Calculations on a (0 0 1)-oriented beta-zinc diphosphide surface in P21/c, No. 14 (3.7 Å thick layer) with HSE06@PBE yield an ionization potential of 5.75 eV. In experiments on CdTe (zinc blende, F-43m), the electron affinity is 4.28 eV (300 K). Calculations on the (11-20) surface of wurtzite CdTe in P63mc (11.5 Å film) with SCAN yield an electron affinity (EA) of 3.83 eV. With GGA-PBEsol, we obtain for a (1 1 0)-oriented CsCl-type ZnGd surface (5.0 Å thick layer) a work function Φ of 3.31 eV. With PET-OMat-S (machine-learned potential), we obtain for a (1 1 0)-oriented Ni5Pt surface in Pmmm, No. 47 (4.2 Å thick layer) a surface energy γ of 1.84 J/m^2. With GGA-PBEsol, we obtain for a (1 0 0)-oriented t-zirconia surface (10.8 Å thick layer) a mean NN distance of 2.026 angstrom, a film thickness (nucleus to nucleus) of 9.389 angstrom and a separation of the closest pair of atoms of 1.993 angstrom. Calculations on Sb substituting for Se (site 3 of 3) in Pt2SSe3 in P3m1 (3.7% Sb) with DFT-LDA (remark: doubtful: the average over energy may be far from the value at the Fermi level itself, and can even change the other way) yield an electronic DOS in a window of about ±0.4 eV centered on the Fermi energy of 0.244 states/eV per atom. With r²SCAN, we obtain for hafnium substituting for yttrium (Hf_Y) in CuYAsP in P4/nmm, No. 129 (substitution level 1/8) an electronic DOS in a window of about ±0.4 eV centered on the Fermi energy of 0.163 states/eV per atom. With GGA-PBEsol, we obtain for a (0 1 0)-oriented VTaO5 surface in P21/m, No. 11 (5.6 Å thick layer) a surface energy γ of 0.56 J/m^2. With GGA-PBE, we obtain for VTi2HfO8 in Cm, No. 8 a formation enthalpy of -2.99 eV per atom. With GGA-PBEsol, we obtain for a (11-20)-oriented HgCaF2I2 surface in R-3m, No. 166 (3.9 Å thick layer) a mean NN distance of 2.389 angstrom, a film thickness (nucleus to nucleus) of 2.624 angstrom and a separation of the closest pair of atoms of 2.153 angstrom. Calculations on neutral hydrogen in an interstitial position (H_i) in ordered Hf0.5Ti0.5O2 in P21/m, No. 11 (24 atoms per supercell) with GGA-PBE yield a largest atomic shift in the host crystal of 0.234 angstrom. With GGA-PBE, we obtain for La2Ni8AlGa in P-6m2 an electronic DOS in a window of about ±0.4 eV centered on the Fermi energy of 0.688 states/eV per atom. With GGA-PBE, we obtain for a (1 0 0)-oriented D022-Ga3Ti surface (9.5 Å thick layer) a surface energy γ of 1.42 J/m^2. With GGA-PBEsol, we obtain for NiPtFe in P3m1, No. 156 an electronic DOS in a window of about ±0.4 eV centered on the Fermi energy of 0.965 states/eV per atom, a spin polarization around the Fermi energy of -50.07 % and a largest single-site spin moment (m_max) of 2.776 μB. Calculations on a 2D sheet of HfSiTe (hafnium silicon telluride) (biaxially strained in-plane by +0.5%) with WC (remark: doubtful) yield a work function Φ of 4.63 eV. Experiment gives bulk TiO2 (phase not stated) a band gap of 3.3 eV. With GGA-PBEsol, we obtain for a (10-11) slab of TiO2 (titanium dioxide) in P3121, No. 152 (7.8 Å thick layer) a computed bandgap of 3.41 eV.